We ran HISS on L12 VRh3 (-1.2% uniaxial strain along [001]) and found that its computed bandgap is 0.0 eV. When Au2BrI [P-42_1m] (+0.5% uniaxial strain along [110]) is calculated with evGW0@r2SCAN, the computed bandgap is 2.6 eV. We ran DD-PBE0 on KTlS5 [Cm] (on the lattice of RbTlS5) and found that its computed bandgap is 2.9 eV. We ran HSE06+D3(BJ) on BaSn2N2 [R-3m] and found that its computed bandgap is 0.4 eV.